DFT results

* Ag$_{5}$Zr$_{3}$, (110) surface slab, around 7 angstroms thick, outermost silver swapped out for magnesium: HSE06 density of states within about 0.2 eV of the Fermi level 0.598 states/eV per atom